Ni4LiCu in P2/m
functional: r2SCAN
magnetic moment per atom: 0.4 μB/atom

Cs2MoOF5 in I4mm, No. 107
functional: LDA
magnetic moment per atom: 0.1 μB/atom

Y3Co2Ga in P4/mmm, No. 123
functional: HSE06
remark: doubtful
magnetic moment per atom: 0.3 μB/atom

Ca2MnN2 in C2/m, No. 12
functional: r2SCAN+rVV10
magnetic moment per atom: 0.0 μB/atom

tetragonal copper nitroprusside (FeCuC5N6O)
functional: WC
magnetic moment per atom: 0.1 μB/atom

gadolinium niobate in I41/amd, No. 141, at the lattice parameters of GdVO4
functional: PBEsol
magnetic moment per atom: 1.2 μB/atom

MnAu2Ga in Fm-3m, No. 225, [110] axis strained by +2.4%, remaining dimensions unchanged
functional: WC
magnetic moment per atom: 1.0 μB/atom

FeNiZn2 in P4/mmm, No. 123
functional: MS-PBEl
magnetic moment per atom: 0.6 μB/atom